DFT results

Ta-Hf-Mo compound TaHfMo4 (No. 164), in the unit cell of TaNbMo4 by r²SCAN → electron-phonon resistivity at 300 K 9 micro-ohm cm
La-Sc-Sn compound La2ScSn2 (No. 71) by r²SCAN → electron-phonon resistivity at 300 K 60 micro-ohm cm
Ti-Ag-Sn compound Ti6AgSn (No. 187) by GGA-PBEsol (remark: doubtful) → electron-phonon resistivity at 300 K 128 micro-ohm cm
Zr5VC6 (P-3m1) by GGA-PBEsol → electron-phonon resistivity at 300 K 124 micro-ohm cm
Ag-Pt compound AgPt5 (No. 123), in the unit cell of AgAl5 by GGA-PBEsol → electron-phonon resistivity at 300 K 19 micro-ohm cm
Ti2TaSb (P4/mmm) by GGA-PBEsol → electron-phonon resistivity at 300 K 23 micro-ohm cm
La-Ir-Pt compound LaIrPt (No. 187) by GGA-PBEsol (remark: doubtful) → electron-phonon resistivity at 300 K 35 micro-ohm cm
Zr-Al compound Zr2Al (No. 139) by r²SCAN → electron-phonon resistivity at 300 K 32 micro-ohm cm; vs experiment: Zr2Al (phase not stated): resistivity = 80 μΩ cm (293 K)
Ti6Si2As (No. 189) by GGA-PBEsol → electron-phonon resistivity at 300 K 30 micro-ohm cm
Mo-Cu compound MoCu3 (No. 25) by GGA-PBEsol → electron-phonon resistivity at 300 K 36 micro-ohm cm
fcc copper by GGA-PBEsol → electron-phonon resistivity at 300 K 2 micro-ohm cm; vs experiment: resistivity = 1.67 μΩ cm (293 K, bulk)
Ta5NbC3 (tantalum niobium carbide) (No. 156) by r²SCAN → electron-phonon resistivity at 300 K 16 micro-ohm cm
PtAg5 (P-6m2) by GGA-PBEsol → electron-phonon resistivity at 300 K 3 micro-ohm cm
Sc2Ge (P4/nmm) by r²SCAN → electron-phonon resistivity at 300 K 62 micro-ohm cm
Zr-Au-Al compound ZrAuAl (No. 186) by r²SCAN (remark: doubtful) → electron-phonon resistivity at 300 K 50 micro-ohm cm
Hf-Rh-Pd compound Hf4RhPd (No. 123) by r²SCAN → electron-phonon resistivity at 300 K 28 micro-ohm cm